Calculated properties

DFT (LDA) predicts that Fe2OSe in I-4m2 (remark: not the ground state; doubtful) has a ρ of 7.265 g/cm3, a mean nearest-neighbour distance of 2.083 Å, a unit-cell parameter a of 3.062 Å, a cell length c of 10.08 Å and a mean bond length between the Fe site and its 2 nearest neighbours of 1.927 Å.
optB88-vdW predicts that Ta2O5 (tantalum oxide) in Cmmm has a ΔE (vs. Pmm2 phase) of -13.72 meV atom⁻¹.
DFT-r2SCAN gives hexagonal diamond Sn in P63/mmc a unit-cell parameter a of 4.630 Å, a cell length c of 7.624 Å, a ρ of 5.569 g/cm3, a mean nearest-neighbour distance of 2.840 Å and a minimum nearest-neighbour distance for Sn of 2.840 Å. When Sn (I41/amd) is measured, the density is 7.2984 g/cm³ (293 K).
DFT-r2SCAN gives zircon ThGeO4 (remark: without LO-TO splitting) a highest optical phonon frequency at Γ of 827 cm-1.